Simulation summary

bare Si(001)-(2×1) surface, biaxial strain −3.0%, reaction SiH2Cl2(g) → SiHCl2* + H* (dissociative adsorption) at the two atoms of one dimer (bare Si and bare Si), surface cell area 2.22 nm² by transition-state theory on rev-vdW-DF2//r²SCAN+rVV10 (remark: r2SCAN+rVV10 missed its lab check on barriers) => lg(r/s⁻¹) per free surface site, gas → TS, 1 Torr, 400 °C 1.6, lg(r/s⁻¹) per free surface site, gas → TS, 1 Torr, 600 °C 1.6, lg(r/s⁻¹) per free surface site, gas → TS, 1 Torr, 800 °C 1.6, lg(r/s⁻¹) per free surface site, gas → TS, 1 Torr, 1000 °C 1.6, log10 k_ads→TS (k in s⁻¹) at 400 °C 9.3, log10 k_ads→TS (k in s⁻¹) at 600 °C 9.9
α-cristobalite SiO2(101) with 4.9 single silanols per nm², reaction O-Zr(C5H5)(NMe2)2* + O3 → O-Zr(NMe2)2(C5H5O3)* (oxidant's insertion; following O-H* + ZrCp(NMe2)3 → O-Zr(C5H5)(NMe2)2* + HNMe2; the grafted Zr is bonded to one O of the surface), 1.63 nm² cell by transition-state theory on r²SCAN+rVV10 (remark: not checked against measurements; one determinant describes ozone poorly) => lg(r/s⁻¹) per free surface site, gas → TS, 1 Torr, 200 °C 2.7, lg(r/s⁻¹) per free surface site, gas → TS, 1 Torr, 300 °C 2.4, lg(r/s⁻¹) per free surface site, gas → TS, 1 Torr, 400 °C 2.3
Si0.5Ge0.5(100)-2×1 capped with one F per dimer atom, etch step (*Si)GeF3 + HF(g) → *SiH + GeF4(g) (HF breaking the last Ge-Si back bond; once the site has reacted with 2 F2), four-coordinate germanium site, initial bond distances 1.70, 1.74 and 1.75 Å to fluorine and 2.38 Å to silicon, 1.22 nm² cell by transition-state theory on HSE06-D3(BJ)//r²SCAN+rVV10 (remark: r2SCAN+rVV10 missed its lab check on barriers; one random arrangement of the alloy) => log10 of the pseudo-first-order rate constant in s⁻¹ per free site, from the gas at 1 Torr and 25 °C -28.7, log10 of the pseudo-first-order rate constant in s⁻¹ per free site, from the gas at 1 Torr and 250 °C -15.2, log10 of the pseudo-first-order rate constant in s⁻¹ per free site, from the gas at 1 Torr and 600 °C -7.9, log10 k_ads→TS (s⁻¹) at 25 °C, adsorbed state as reactant -22.2, log10 k_ads→TS (s⁻¹) at 250 °C, adsorbed state as reactant -7.3
Ge(100)-(2×1):SH,H with one SH and one H per dimer and the SH groups aligned along one side of the row, reaction S-H* + MoO2Cl2 → S-MoO2Cl* + HCl (first ligand exchange), surface cell area 1.28 nm² by transition-state theory on HSE06-D3(BJ)//r²SCAN+rVV10 with a ωB97M-V cluster correction (remark: r2SCAN+rVV10 missed its lab check on barriers) => lg(r/s⁻¹) per free surface site, gas → TS, 1 Torr, 100 °C -1.4, lg(r/s⁻¹) per free surface site, gas → TS, 1 Torr, 200 °C -1.2, lg(r/s⁻¹) per free surface site, gas → TS, 1 Torr, 300 °C -1.0, lg(r/s⁻¹) per free surface site, gas → TS, 1 Torr, 400 °C -0.9, log10 k_ads→TS (k in s⁻¹) at 100 °C 2.1, log10 k_ads→TS (k in s⁻¹) at 200 °C 4.2
SiC (4H polytype, (000-1) face, H-covered), reaction SiH3(g) + H* → SiH4(g) (abstraction by a radical) at a surface C atom, 0.98 nm² surface cell by transition-state theory on RPBE//r²SCAN+rVV10 (remark: r2SCAN+rVV10 missed its lab check on barriers) => log_10 r for barrier crossing from the gas phase (r in s⁻¹ per unoccupied site, p = 1 Torr, T = 1100 °C) 2.4, log_10 r for barrier crossing from the gas phase (r in s⁻¹ per unoccupied site, p = 1 Torr, T = 1350 °C) 2.8, log_10 r for barrier crossing from the gas phase (r in s⁻¹ per unoccupied site, p = 1 Torr, T = 1600 °C) 3.2